Within RPBE, the Σ31 (651)[-111] symmetric tilt grain boundary in bcc Fe (remark: the same calculation in r2SCAN missed its lab check; may depend on the cell's size) is found to have an E_GB of 1.298 J/m².
Te solute atom at an N lattice site near the I1 SF on (0001) of hexagonal AlN (P6₃mc) (charge state +1) was studied in HSE06 on r2SCAN geometries (remark: not checked against measurements; a lower structure may be missing), where its dopant segregation energy at the site closest to the fault plane, taken from the side of the polar fault with the lower dopant energy, negative values meaning segregation is favored equals -0.125 eV.
Within ωB97M-V//ωB97X-D3(BJ), the gas-phase dissociation Co(NMe2)⁺ → Co⁺ + NMe2 (remark: not checked against measurements) is found to have a D(0 K) of 2.94 eV.
Within DLPNO-CCSD(T)/CBS//B3LYP-D4 plus ωB97M-V/SMD solvation, the aqueous reaction HF + H9FN6Si4 (SMILES F[Si]12N[SiH]3N[SiH](N[SiH](N3)N1)N2) → H10F2N6Si4 (SMILES N[SiH]1N[SiH]2N[SiH](N1)N[Si](F)(F)N2) (1 M undissociated species in pure water, implicit solvent only) (remark: checked against only a few measurements; the continuum hydrates HF too weakly) is found to have a Δ_rG(25 °C) of -135.7 kJ mol⁻¹.